First-principles data

Within HSE06+D3, CuBe2GaTe4 (I-4) is found to have a computed Eg (direct) of 1.90 eV, a computed band gap in the presence of spin-orbit coupling of 1.31 eV, a density of 5.83 g cm⁻³ and an energy relative to competing phases of 11 meV/atom.
Within r2SCAN+rVV10, the (011) surface of monoclinic AlAsO4 (P2_1/c) is found to have an ionisation energy I at the semilocal level of 8.21 eV and an electron affinity (semilocal DFT) of 5.51 eV.